When the (11-20) surface plane of KNCO in R3m (8.3 Å slab) is calculated with r²SCAN, the surface energy is 0.19 J/m2.
When N substituting for O (site 3 of 3) in BeV2O6 in C2 (2.78% N) is calculated with HSE06 (remark: doubtful: the cell isn't fully relaxed), the calculated widest gap near the Fermi level is 2.711 eV, the calculated gap between filled and empty levels is 2.711 eV, the net spin moment of the cell is 1 μB and the largest spin moment on one atom is 0.700 μB.
When the (11-20) surface plane of TiSi₂C₃ in P3m1 (4.7 Å slab) is calculated with HSE06 (remark: doubtful: it includes the strain energy of another functional's geometry), the surface energy is 2.59 J/m2.
We ran r²SCAN+rVV10 on AlB2-type CrB2 in P6/mmm and found that its calculated band gap is 0.00 eV. Experimentally, it has a band gap of 0 eV (a metal, no gap).